First-principles data

According to DFT (r2SCAN), an Au-on-Si substitution in nickel disilicide in Fm3̄m, #225 (remark: not checked against measurements) has a heat of solution of gold (references: bulk Au and bulk Si) of -0.05 eV. At the rev-vdW-DF2//r2SCAN+rVV10 level, the reaction O-H* + MoO2Cl2 → O-MoO2Cl* + HCl (first ligand exchange) on hydroxylated wurtzite ZnO(10-10), with 3.0 terminal OH, 3.0 bridging OH and 3.0 H2O per nm² (1.34 nm² cell) (remark: not checked against measurements) shows an E(separated products) − E(separated reactants) at the best site found of -0.56 eV. At the harmonic transition-state theory on RPBE//rev-vdW-DF2 level, N₂H₄(ads) → NH₂NH(ads) + H(ads) on Ru(101̄5) with 0.6 nm⁻² of preadsorbed para-cymene (1.69 nm² cell, cymene: p-cymene) (remark: the search may have missed a lower arrangement of the layer) shows a log10 of the forward rate coefficient in s⁻¹ at 200 °C of 7.5, a log10 of the forward rate coefficient in s⁻¹ at 300 °C of 8.5, a log10 of the forward rate coefficient in s⁻¹ at 400 °C of 9.2 and a log10 of the reverse rate coefficient in s⁻¹ per surface site at 300 °C, for unit coverages of the reacting species of 5.9. At the r2SCAN on HSE06 geometries level, a N-on-O substitution complexed with a Ga-on-Mg substitution in magnesium oxide (charge +1, spin 1/2, about C2v symmetry, nucleus: N with 1 Ga at 1.99 Å and 5 Mg at 2.17 to 2.22 Å, part of the defect and with the most spin) (remark: in a test radical the isotropic part was over 25% off the all-electron value) shows a ¹⁴N isotropic hyperfine coupling constant of 37.5 MHz and a ¹⁴N anisotropic hyperfine constant b (A∥ = a + 2b) of 35.5 MHz. At the DD-PBE0 on HSE06 geometries level, Al on Zr's site next to a vacancy of O in HfZrO4 in Pc (polar orthorhombic phase, Hf and Zr in alternate (001) planes, charge 0, spin 1/2, on the O site with 2 Hf and 2 Zr at a mean 2.19 Å, about C1 symmetry, nucleus: Zr with 6 O at 2.04 to 2.24 Å, with the most spin) (remark: hardly checked against measurements for such a metal; much of the isotropic part may be the PAW potential's error; the isotropic part is numerically unsure by about 3 MHz; the orbital term is left out, and may be large; the isotropic part lacks core polarization) shows a ⁹¹Zr Fermi contact term A_iso of -80.6 MHz. At the LC-ωPBE-D3(BJ)/SMD//B3LYP-D4 level, Si-N bond scission by aqueous HF in Si(NHSiH₃)₂(NH₂)-NH₂ (a model cluster for Si3N4) (3 further explicit waters, etchant at 1 mol/L, an alternative to the lowest path found, associative path) (remark: this method missed its lab check; ωB97M-V's Si-N barriers are far below those from measured etch rates) shows an effective activation Gibbs energy at 25 °C (maximum rise above the lowest preceding minimum, reactants included) of 26.4 kJ/mol. At the ωB97M-V//r2SCAN+rVV10 level, the reaction O-H* + O-AlMe(OiPr)* → (O)2Al(OiPr)* + CH4 (later ligand exchange; following O-H* + AlMe2(OiPr) → O-AlMe(OiPr)* + CH4; the grafted Al is bonded to one O and one OH of the surface) on amorphous Ta₂O₅ with 4.7 OH groups per square nanometer (1.27 nm² cell) (remark: r2SCAN+rVV10 missed its lab check on barriers; may be largely strain; one patch of a glass that a learned potential made) shows a forward activation energy of 1.04 eV and a ΔE‡_rev (adsorbed products) of 1.56 eV. According to ωB97X-D3(BJ), the reactant complex of the gas-phase ligand exchange Al(CH3CH(CH3)O)(CH3)2 + In(CH3)3 → Al(CH3)3 + In(CH3CH(CH3)O)(CH3)2 (singlet) has an Al–O distance (bond broken in the reaction) of 1.73 Å, an Al-O MBO (bond broken on reaction) of 1.07, an In–C distance (bond broken in the reaction) of 2.39 Å, an In-C MBO (bond broken on reaction) of 0.42, an Al-C bond distance (bond that forms during the reaction) of 2.11 Å and a Mayer bond order of the new Al–C bond made by the reaction of 0.69. According to optB88-vdW//rev-vdW-DF2, the reaction MoCp2Cl2* → MoCpCl2* + (Cp)* on Mo(110) precovered with 9.1 NH per nm² (1.75 nm² cell) (remark: the same calculation in rev-vdW-DF2 missed its lab check on clean surfaces' barriers; the layer has a lower arrangement that the search missed; the layer rearranges into a higher form than its reference, and a lower one may exist; any barrier to entering the layer is left out; only an estimate, as no saddle converged) has a transition-state energy relative to the gas-phase reactant of -0.77 eV. According to DFT (PBEsol), a symmetric Σ7 (321)[1̄11] tilt grain boundary in RuAl (CsCl structure) decorated with Mn on Al sites (3.0 solute atoms per nm²) (remark: the solute's site lies off the boundary plane) has a μ(Mn solute) of 2.60 μB. According to PBEsol ΔSCF on r2SCAN geometries, a vacancy of Ge next to interstitial F in diamond-cubic Ge in Fd-3m (at the measured lattice, charge -3, atom: Ge with 1 F at 1.79 Å and 3 Ge at 2.42 to 2.43 Å, 1.8 Å from the defect) (remark: such values missed their lab check; one k-point can split like atoms by about 0.3 eV; less sure, as charge may have moved towards the hole) has a Ge 2p core-level binding energy shift from the defect-free crystal of -0.02 eV. According to DD-PBE0 on HSE06 geometries, vanadium (V, which isn't a vacancy) on C's site in C in Fd-3m (charge -1, spin 1, about Td symmetry, nucleus: C with 4 C at 1.52 to 1.55 Å, 3.92 Å from the atom with the most spin, mean of 12 alike) has a ¹³C isotropic hyperfine parameter a_iso of 0.15 MHz, a ¹³C anisotropic hyperfine parameter b (A∥ = a + 2b) of 0.33 MHz and a local spin population from Voronoi analysis of 0.001 electrons. According to PBEsol on r2SCAN geometries, an interstitial Sr impurity in hydrogenated silicon nitride dielectric (amorphous SiN:H, [H] = 20 at.%) (charge 0, mean over cells) (remark: not checked against measurements; the glass is a bond-switching model; a lower path may be missing; the guest binds to a flaw of the glass in some cells) has a migration energy barrier to a distance of 10 Å, referenced to the lowest site of 3.02 eV. At the LC-ωPBE-D3(BJ)/SMD//B3LYP-D4 level, the aqueous cleavage of the Si-Ge bond of SiH2(OH)-GeH3 (a cluster model of SiGe) by OH⁻ with N(CH3)4⁺ (3 further explicit waters, etchant at 1 mol/L, its parts already together, associative path) (remark: this method missed its lab check; ωB97M-V's barriers for Ge and SiGe are far above those from measured etch rates) shows an effective activation Gibbs energy at 25 °C (maximum rise above the lowest preceding minimum, reactants included) of 49.2 kJ/mol and a log10(k_Eyring/s⁻¹) per bond at 25 °C with 1 mol/L pre-associated etchant of 4.2. At the DFT (r2SCAN) level, Si₂N₂O/Si(001) interface with a nearby nitrogen vacancy (2.4 Å into the amorphous Si2N2O from interface 1, at a site bonded to 3 Si, Fermi level at the VBM of Si, against N2 molecules) (remark: one site in one model; the defect moves or rebonds away from this site; not checked against measurements) shows a formation energy (q = +1) of 2.87 eV. According to LAK on r2SCAN geometries, an In atom (bonded to 5 O; 2.59 Å from the defect) at interstitial H (charge -1; as a hydroxyl; nearest metals Zn at 2.5 Å, Zn at 2.5 Å, In at 2.6 Å, In at 2.9 Å and In at 3.1 Å) in amorphous InZnO_x (In/Zn = 1/1) (remark: such values missed their lab check, which had only other elements; a learned potential made the glass; it may ionize in a larger cell; metals trap two of the electrons, and in HSE06 such forms are almost never as stable as charge +1; includes a lasting rearrangement of the glass) has a ¹¹⁵In NMR quadrupolar coupling parameter C_Q of -216 MHz.